Simulation summary

r2SCAN+rVV10 predicts that fcc Co(111) grown on rhombohedral BaTiF₆(11-20) (remark: this method failed a lab check: work of separation) has an ideal work of separation of 0.375 J m-2.